Calculated properties

The reaction Si-O + H2 → Si-H + H-O of one molecule with one Si-O bond in amorphous Si44O66 cell representing SiOₓ at x = 1.5 (at one 1.66 Å bond picked for a low transition state, with the attacked Si bonded to 3 O and 1 Si, and the leaving O to 2 Si at an angle of 121° to the bond) was studied in r²SCAN+rVV10 (remark: this method missed its lab check on reaction energies; the glass is a bond-switching model), where its free energy of reaction (each gas at 1 bar, 25 °C) equals 1.73 eV, its free energy of reaction (each gas at 1 bar, 400 °C) equals 2.18 eV and its free energy of reaction (each gas at 1 bar, 900 °C) equals 2.78 eV. The reaction In-O + NH3 → In-NH2 + H-O of one molecule with one In-O bond in amorphous In2O3 (at one 2.21 Å bond picked for a low transition state, with the attacked In bonded to 5 O, and the leaving O to 4 In at angles of 86°, 94° and 146° to the bond) was studied in r²SCAN+rVV10 (remark: this method missed its lab check on reaction energies; a learned potential made the glass; other bonds change too; the search is unsure in glasses with a metal; counted from a lower form of the glass), where its free energy of reaction (each gas at 1 bar, 25 °C) equals 1.14 eV, its free energy of reaction (each gas at 1 bar, 400 °C) equals 1.82 eV and its free energy of reaction (each gas at 1 bar, 900 °C) equals 2.69 eV. The reaction Si-N + H2S → Si-SH + H-N of one molecule with one Si-N bond in amorphous SiOCN with 11% H (modelled as Si40O40N18C10H14) (at one 1.75 Å bond picked for a low product, with the attacked Si bonded to 2 O and 2 N, and the leaving N to 3 Si at angles of 125° and 126° to the bond) was studied in r²SCAN+rVV10 (remark: this method missed its lab check on reaction energies; the glass is a bond-switching model), where its free energy of reaction (each gas at 1 bar, 25 °C) equals -0.12 eV, its free energy of reaction (each gas at 1 bar, 400 °C) equals 0.50 eV and its free energy of reaction (each gas at 1 bar, 900 °C) equals 1.27 eV. The reaction Si-N + CH3OH → Si-OCH3 + H-N of one molecule with one Si-N bond in SiBCN (amorphous, 8 at% H, model formula Si28B24N54C8H10) (at one 1.75 Å bond picked as typical, with the attacked Si bonded to 4 N, and the leaving N to 3 Si at angles of 99° and 125° to the bond) was studied in r²SCAN+rVV10 (remark: this method missed its lab check on reaction energies; the glass is a bond-switching model; other bonds change too; this glass's gap and easiest reactions may be those of defects; the attacked bond doesn't fully break), where its free energy of reaction (each gas at 1 bar, 25 °C) equals 3.38 eV, its free energy of reaction (each gas at 1 bar, 400 °C) equals 4.13 eV and its free energy of reaction (each gas at 1 bar, 900 °C) equals 5.08 eV.